Computed values

ordered Pb$_{2}$CdSe$_{2.5}$S$_{0.5}$ (space group C2/m)
functional: DFT-PBEsol
remark: doubtful: it relaxed to a cell whose proportions differ from the given one's by over 8%
polycrystalline transverse sound velocity: 1.809 km/s
Debye temperature (elastic): 203.3 K

ordered Mg$_{0.5}$Hg$_{0.5}$S (space group I4$_{1}$/amd), on the lattice of MgCdS2
functional: GAM
density of states within about 0.2 eV of the Fermi energy: 0.123 states/eV per atom

InGaS2Se (space group Cmc21), -1.5% uniaxial strain along [010]
functional: rVV10
E$_{strain}$: 0.662 meV per atom
uniaxial tensile stress (negative in compression): -0.595 GPa

Ir$_{4}$SbAs$_{3}$Se$_{4}$ (space group R3)
functional: DFT-PBEsol
formation energy per atom: -0.5 eV/atom